Calculated properties

According to PBEsol ΔSCF on r²SCAN+rVV10 geometries, a C atom (in C6H18AlN3; bonded to 3 H and N; C-N 1.49 Å; one of 2 alike) of reacted Al(NMe2)3 (turned into C6H18AlClN3 (with Cl from the slab, on Si)) on chlorine-passivated Si(100)-2×1 surface with a single Cl on every dimer atom (surface concentration Γ = 0.85 nm⁻²) (remark: its lab check passed, but had no case like this; other products may be lower) has a core-level C 1s binding energy (from the vacuum level of the adsorbate-free surface, calibrated to one measured line) of 290.45 eV.